Calculated properties

HISS run on W on Ga's site with added F near the interface of amorphous HfO2 on amorphous InGaZnO4, 2.8 Å into the amorphous InGaZnO4 from interface 1 (remark: one site in one model; shallow levels aren't counted; its depth differs with its charge) finished: preferred charge state for a Fermi level at the valence band top of amorphous InGaZnO4 = 2 e, q at E_F = E_CBM of amorphous InGaZnO4 = 1 e
r2SCAN on r2SCAN+rVV10 geometries run on TiN(111) slab capped by a complete O plane in place of the next N plane, with one O–H bond per three capping O atoms, N atom (in C11H24HfN3, which has no bond to the surface; bonded to H, 2 C and Hf; donating 2 H bonds to O) of reacted HfCp(NMe2)3 (turned into C11H24HfN3 (with H from the slab, with no bond to the surface)), adsorbed at a surface density of 0.62 × 10¹⁴ per cm² (remark: an idealized termination; other products may be lower) finished: Q_Bader of N (ground state) = -1.26 e
LAK ΔSCF on r2SCAN geometries run on amorphous Ga-Zn-O with Ga:Zn = 1:2, Zn atom (neighbours O at 1.85, 1.88 and 1.92 Å; nearest metal Ga at 3.01 Å), quenched sample no. 5, free of defects (remark: not checked against measurements; a learned potential made the glass) finished: Zn 2p BE shift vs. mean Zn BE of the defect-free film = 0.25 eV
r2SCAN run on bulk InSb (F-43m) in which 6.25% of the indium sites are occupied by cadmium (impurity density 9.0×10²⁰ cm⁻³), periodic doping, neutral charge state, lattice vectors held at pristine r2SCAN+rVV10 values, SOC off (remark: the same calculation in HSE06 missed its lab check) finished: calculated shift in band-gap energy when the undoped host is given as many holes, balanced by a uniform negative background charge = 0.008 eV, upward shift of the absorption onset energy (pristine host, same hole density, uniform neutralising background) = 0.621 eV, optical mass m_opt with the acceptors replaced by host atoms and jellium at the same hole count = 0.404 m₀, unscreened plasma energy of the pristine host with as many holes and a uniform compensating background charge = 1.75 eV
r2SCAN run on Cu (Fm-3m), Ni-S pair (Ni on Cu's site and S on Cu's site), 108-site supercell, 3.66 Å apart, on lattice sites 3.57 Å apart, sharing 4 host neighbours finished: change in relaxation volume upon pair formation = -0.2 Å^3, greatest distance moved by a host atom = 0.04 Å, QTAIM atomic charge q(Ni) = -0.08 e, shortest nickel-copper distance = 2.50 Å, off-center displacement of Ni = 0.04 Å, QTAIM atomic charge q(S) = -0.75 e
HISS run on an O vacancy near the interface of HfO2 on Si(001), 6.5 Å into the amorphous HfO2 from interface 1, the upper (001) face of Si against HfO2 (remark: one site in one model; one charge is only metastable; the same calculation in HSE06 missed its lab check) finished: defect level (+1/0) above E_V of silicon = 1.61 eV
G0W0@ωB97X-D3(BJ)//ωB97X-D3(BJ) run on gaseous Ir(EtCp), name: (ethylcyclopentadienyl)iridium (remark: not checked against measurements) finished: BE of occupied level 25 (levels counted from the highest, degeneracies grouped) = 24.6 eV, BE of occupied level 26 (levels counted from the highest, degeneracies grouped) = 27.0 eV
harmonic transition-state theory on rev-vdW-DF2 run on Rh(c-CCH2CH2CHCHCH2CH2CH)* → Rh* + c-CCH2CH2CHCHCH2CH2CH* on Rh(100) (remark: this method missed its lab check on barriers) finished: log10 of the forward rate constant in s⁻¹ at 200 °C = 1.6, log10 of the forward rate constant in s⁻¹ at 300 °C = 3.7, log10 of the forward rate constant in s⁻¹ at 400 °C = 5.1, base-10 logarithm of the per-site reverse rate constant in s⁻¹ at 300 °C and unit coverages = 4.9
PBEsol on HSE06 geometries run on monoclinic HfO2 (P21/c), W on Hf's site next to interstitial O, charge +1, spin 1/2, about C1 symmetry, nucleus: Hf with 7 O at 2.05 to 2.27 Å, 3.05 Å from the atom with the most spin (remark: this charge is never the stable one) finished: ∫(ρ↑ − ρ↓) dV over the atom's Voronoi cell = -0.006 electrons
LC-ωPBE-D3(BJ)/SMD//B3LYP-D4 run on the aqueous cleavage of the Ge-O bond of GeF3-OSiH3 (a cluster model of SiGe's oxide) by HCl, 3 further explicit waters, etchant at 1 mol/L, its parts already together, associative path (remark: this method missed its lab check; the change with temperature is unreliable) finished: log10 k (Eyring, per bond, k in s⁻¹, 80 °C, 1 M preassociated etchant) = 7.4
r2SCAN+rVV10 run on α-cristobalite SiO2(101) with 4.9 single silanols per nm², band of the O-H stretch of OH bonded to Hf (the 3rd highest in wavenumber of 3 such; one mode per cell) at the reacting site before the step Hf-O-H* + Ti(OMe)4 → Hf-O-Ti(OMe)3* + MeOH (earlier: HfCl4 binds at O-H and loses Cl as HCl, then H2O replaces the grafted group's Cl with OH, releasing HCl (three times)), 1.6 nm² cell (remark: not checked against measurements) finished: infrared band strength per cell for out-of-plane polarisation = 20 km/mol
r2SCAN run on O vacancy near the interface of SiO2 on strain-relaxed Si0.25Ge0.75(001), 1.4 Å into the amorphous SiO2 from interface 1, total charge 0, reaction: Si-Si + H2 → Si-H + H-Si (remark: one path at one site in one model; the reactants have a lower arrangement; the products have a lower arrangement; only H's modes are counted; not checked against measurements) finished: zero-point vibrational energy (ZPVE) correction to the forward barrier height, with H = 0.018 eV, zero-point energy contribution to the forward reaction barrier for deuterium = 0.012 eV, ZPVE correction to the reverse reaction barrier with H = -0.100 eV, ΔZPE‡_rev (D) = -0.071 eV, ZPE(final state) − ZPE(initial state), H isotope = 0.117 eV, zero-point vibrational energy (ZPVE) correction to the energy of reaction, deuterium case = 0.083 eV
r2SCAN run on an As vacancy near the interface of pseudomorphic In0.5Ga0.5As on InP(001), 9.6 Å into the In0.5Ga0.5As from interface 2, at a site bonded to 2 Ga + 2 In, Fermi level at the VBM of In0.5Ga0.5As, against grey As (remark: one site in one model; the defect moves or rebonds away from this site; not converged with the cell's size; not checked against measurements) finished: formation energy, charge state -3 = 4.83 eV
r2SCAN run on RuO2 (P42/mnm, #136), chlorine interstitial defect, most stable configuration, Cl on the site of a displaced O atom, 3 Ru and 8 O neighboring Cl, host O left off lattice positions (remark: run without spin, though r2SCAN would give the crystal moments) finished: smallest ħω of the three localized Cl modes in a rigid host lattice = 21 meV, Cl vibrational energy ħω (middle of three modes, frozen host lattice) = 49 meV, highest Cl vibrational frequency ħω in the rigid-lattice approximation = 61 meV
r2SCAN+rVV10 on rev-vdW-DF2 geometries run on TiO2 (anatase, (101) surface, no adsorbates), ordered monolayer of the phosphonic acid C11H23O3P (R-PO(OH)2 → RPO3H* + H*, R = undec-10-enyl, H* on a surface anion) (remark: not checked against measurements; a small difference, which magnifies errors) finished: ΔE per added molecule (2.58 → 3.45 molecules/nm², ΔE < 0 favorable) = -2.6 eV
HSE06 on r2SCAN geometries run on amorphous oxide with a metal composition of In:Ga:Zn = 3:2:1, H atom (neighbours In at 1.89 Å (which has 4 O), In at 2.15 Å (5 O), In at 2.32 Å (5 O), In at 2.44 Å (5 O); nearest O at 2.56 and 2.60 Å) at an O vacancy holding one H (charge +1; as H on metal; the missing O was bonded to 4 In; nearest metals In at 2.0 Å, In at 2.2 Å, In at 2.2 Å, In at 2.3 Å and Ga at 3.3 Å) (remark: such values missed their lab check, which had only other elements; a learned potential made the glass) finished: ²H QCC (C_Q) = 0.038 MHz, asymmetry parameter η of the electric field gradient tensor = 0.22
transition-state theory on HSE06-D3(BJ)//r2SCAN+rVV10 run on β-phase Si3N4(0001) at coverages of 6.0 NH2 nm⁻² and 6.0 NH nm⁻², reaction N-SiH(NH2)2* + NH3 → N-Si(NH2)3* + H2 (co-reactant's ligand exchange; following N-H* + SiH2Cl2 → N-SiH2Cl* + HCl and then N-SiH2Cl* + NH3 → N-SiH2(NH2)* + HCl and then N-SiH2(NH2)* + NH3 → N-SiH(NH2)2* + H2; the grafted Si is bonded to one NH of the surface), simulation cell of area 1.50 nm² (remark: r2SCAN+rVV10 missed its lab check on barriers; a higher saddle may lie on the way) finished: log10 of the rate constant (s⁻¹) for reaction from the adsorbed state at 300 °C = -2.8, log10 of the rate constant (s⁻¹) for reaction from the adsorbed state at 400 °C = -0.8
PBE0-D3(BJ)/SMD//B3LYP-D4 run on aqueous cleavage of the Si-Sb bond of Si(OH)3-SbH2 (a cluster model of antimony-doped silicon) by HF, 3 added explicit waters, c(etchant) = 1 mol/L, along the associative path (remark: this method missed its lab check) finished: ΔG_RC relative to isolated reactants (T = 25 °C) = 16.1 kJ/mol, first transition-state Gibbs energy referenced to infinitely separated reactants (silicon–fluorine bond formation and 2 hydrogen transfers, 25 °C) = 54.1 kJ/mol, ΔG for forming the first intermediate, an adduct, from the separate reactants at 25 °C = 38.6 kJ/mol, G_rel(TS2) at 25 °C (Si–Sb bond rupture, isolated reactants = 0) = 47.6 kJ/mol, Gibbs free energy of the second intermediate (bond cleaved, new group on the central atom) relative to the separated reactants at 25 °C = 16.0 kJ/mol, Gibbs free energy of TS3 (H transfer) relative to the separated reactants at 25 °C = 17.1 kJ/mol
r2SCAN run on an extra Zn atom in amorphous MgSiO3, charge +1, mean over cells' lowest sites (remark: this method missed its lab check; a learned potential made the glass) finished: shortest interatomic distance from Zn = 2.05 Å
r2SCAN+rVV10 run on HfS2 (P-3m1) with Re replacing 4.17% of the Hf atoms, i.e. 6.2×10²⁰ Re atoms per cm³, bulk layered material, neutral dopants in a periodic supercell, r2SCAN+rVV10 lattice constants of the pristine host (remark: not checked against measurements) finished: average linear lattice strain if the cell were allowed to relax = -0.200 %, stress-free strain along c = -0.025 %, relative change in lattice parameter perpendicular to c at zero stress = -0.287 %, lattice strain Δa/a_0 normalised by the number of dopant atoms per unit volume = -3.22 Å^3, calculated strain-induced band-gap shift (dopant lattice strain only) = -0.021 eV
r2SCAN+rVV10 run on Al2SiO5 with an amorphous structure, reaction Si-O + H2 → Si-H + H-O of one molecule with one Si-O bond, single site picked for low TS energy, d(Si–O) = 1.57 Å, attacked Si coordination 4 O, leaving O coordination 1 Si + 1 Al, ∠Si–O–Al = 121° (remark: this method missed its lab check on reaction energies; a learned potential made the glass; the search is unsure in glasses with a metal; the attacked bond doesn't fully break) finished: reaction energy ΔE referenced to the isolated molecule and the bare glass, negative if favorable = 0.95 eV
HISS run on an O vacancy near the interface of amorphous La2O3 on amorphous HfO2, 5.4 Å into the amorphous HfO2 from interface 1, at a site bonded to 3 Hf (remark: one site in one model; a metastable level in HSE06; the glass itself may hold the carrier; not converged with the cell's size; a lower structure may be missing; the same calculation in HSE06 missed its lab check) finished: (+2/+1) charge transition level above the VBM of amorphous La2O3 = 4.70 eV
r2SCAN run on amorphous oxide with a metal composition of In:Ga:Zn = 1:4:1, O atom (bonded to 3 In; 3.99 Å from the defect) at an O vacancy holding two H (charge +2; as one H on metal and a hydroxyl; the missing O was bonded to 2 Ga and 1 Zn; nearest metals Ga at 1.8 Å, Ga at 1.9 Å, Zn at 2.6 Å, Ga at 2.9 Å and Ga at 3.7 Å) (remark: not checked against measurements; a learned potential made the glass; without the cell's charged background, about 0.2 eV higher per unit of positive charge; with the core hole its sign may differ) finished: initial-state O 1s core-level binding energy shift relative to the O average in the defect-free film = -0.52 eV, O 1s binding energy shift without final-state effects, relative to the same atom in the absence of the defect = 0.36 eV
LAK on r2SCAN geometries run on α-Ga2O3 (R-3c) doped with Hf on 6.25% of the Ga sites (2.6×10²¹ cm⁻³), periodic charge-neutral doping, pristine r2SCAN lattice constants, SOC not included (remark: not checked against measurements) finished: number of conduction-band electrons per donor = 1
HSE06 on r2SCAN geometries run on amorphous In-Ga-O with In:Ga = 1:5, O atom (neighbours Ga at 1.92 Å (which has 3 O), In at 2.13 Å (6 O); H at 0.982 Å; 0.98 Å from the defect) at an O vacancy with one H 3.1 Å away (charge 0; as a hydroxyl; the missing O was bonded to 1 In and 2 Ga; the metals nearest to the vacant site are Ga at 1.5 Å, Ga at 1.5 Å, Ga at 3.0 Å, In at 3.0 Å and In at 3.4 Å) (remark: not checked against measurements; a learned potential made the glass; this form is never the stable one in HSE06) finished: ¹⁷O isotropic hfcc = -53.0 MHz, smallest-magnitude ¹⁷O A-tensor principal component = -39.9 MHz, principal ¹⁷O hyperfine coupling constant of intermediate magnitude = -40.0 MHz, principal value of A(¹⁷O) with the largest magnitude = -79.2 MHz
harmonic transition-state theory on RPBE//rev-vdW-DF2 run on the reaction N2H4* → 2 NH2* on Mo(110) precovered with 2.3 (EtCp) per nm², 1.75 nm² cell (remark: any barrier to entering the layer is left out) finished: decadic logarithm of the reactive sticking coefficient at 300 °C in the absence of blocking by the layer = -10.6
RPBE//r2SCAN+rVV10 run on otherwise clean Si(001)-(2×1) with a Ge top layer, reaction SiHCl2* → SiHCl* + Cl* (decomposition of an adsorbed fragment; the group's Cl moves to a surface Ge atom that is three or more bonds from its site, and its Si atom bonds to a surface Ge atom that is two bonds from its site) at the two atoms of one dimer (Ge-SiHCl2 and Ge-H), surface supercell of 2.36 nm² (remark: not checked against measurements; the reference surface relaxed to a lower form) finished: reaction energy ΔE = 0.44 eV, ΔE to the best-site product found = -0.01 eV
HSE06 on r2SCAN geometries run on amorphous oxide with a metal composition of In:Ga:Zn = 1:2:1, O atom (bonded to 1 In and 2 Ga at 1.82 to 2.15 Å), quenched sample no. 7, free of defects (remark: such values missed their lab check; a learned potential made the glass) finished: NQCC C_Q for ¹⁷O = 6.59 MHz
r2SCAN-D4/SMD//B3LYP-D4 run on bond-cleaving attack of HF, accompanied by HCl, on the Si–N bond of the Si3N4 cluster model Si(NHSiH3)(NH2)2-NH2 in water, 3 additional explicit water molecules, 1 M preassociated etchant, associative pathway (remark: this method missed its lab check) finished: ΔG_RC relative to isolated reactants (T = 25 °C) = -39.3 kJ/mol, ΔG_TS1 relative to the sum of the isolated reactants (Si–O bond making, T = 25 °C) = -17.8 kJ/mol, ΔG for forming the first intermediate, an adduct, from the separate reactants at 25 °C = -48.2 kJ/mol, G(INT2, adduct) − G(separated reactants) at 25 °C = -53.7 kJ/mol, G_rel of the 3rd intermediate (adduct, T = 25 °C, zero at isolated reactants) = -87.9 kJ/mol, ΔG of adduct intermediate IM4 with respect to the separate reactants at 25 °C = -91.5 kJ/mol
HSE06 run on ZrSiO4 (I41/amd), La on Zr's site next to La on Zr's site, charge +2, spin 2, about C2 symmetry, nucleus: Si with 4 O at 1.60 to 1.65 Å, 1.65 Å from the atom with the most spin, mean of 2 alike (remark: the defect's images may have set the spin's place; the isotropic part lacks core polarization) finished: isotropic ²⁹Si hyperfine parameter A_iso = 6.79 MHz, ²⁹Si anisotropic HFCC A_aniso (A∥ = A_iso + 2A_aniso) = -0.27 MHz
rev-vdW-DF2 run on Cl_ad on free-standing 1L 2H-WS2 at ε_biax = −2% (remark: such values missed their lab check) finished: trap level E_t − E_v (+1/0) = -0.18 eV, trap depth E_c − E_t (+1/0) = 2.05 eV, defect level ε(+1/0) with respect to the vacuum level = -6.02 eV, trap level E_t − E_v (0/−1) = 0.87 eV, trap depth E_c − E_t (0/−1) = 1.01 eV, defect level ε(0/-1) with respect to the vacuum level = -4.98 eV
RPBE run on a single Co adatom on one layer of pseudomorphic Re on Ru(0001) (remark: not checked against measurements; the added element's arrangement is assumed) finished: adatom migration barrier for hopping in the most favourable direction = 0.277 eV